Crystal	Space group	Functional	Theoretical electronic band gap [eV]
Co7Nb8Ge8	#216	DFT-r2SCAN	0.0